LiVH4 (I41md) | DFT (PBEsol) (remark: not the ground state) | volume 7.9 Å^3/atom